MnCo$_6$Al$_5$ [No. 65] by r²SCAN => incompressibility 179 GPa
Li$_8$Sr$_3$Ca$_3$CuP$_3$N$_{12}$ [No. 4] by r2SCAN+U, at the ground state's structure => estimated E$_C$ − E_5d(Ce³⁺) 0.66 eV
LiHgAl$_3$Si$_3$O$_{12}$ [No. 2] by r²SCAN => theoretical band gap E$_g$ 3.2 eV
Pb$_2$TeO$_6$ [No. 149] by r2SCAN+rVV10 => net magnetic moment μ 0.0 μB/atom
Sr2Sc2GeO3 [P4/nmm] by r²SCAN (remark: the magnetic order is undecided) => largest local moment 0.11 Bohr magnetons, μ_0M_s 0.01 T, magnitude of the spin polarisation of the Fermi-level density of states 30 %, energetic preference for ferromagnetism over the lowest-lying alternative ordering 3 meV per magnetic atom
CaCu$_2$SiS$_4$ [No. 121] by r²SCAN => calculated density 3.43 g/cm3, energy above the convex hull of competing phases 42 meV per atom, cohesion energy 4.30 eV per atom
ilmenite-type magnesium metagermanate [No. 148] by r2SCAN+U, scaled to measurement => Mn²⁺ luminescence energy from r2SCAN+U 1.82 eV
TeSO$_6$ [No. 12] by r2SCAN+D4 => ΔH$_f$ -1.1 eV per atom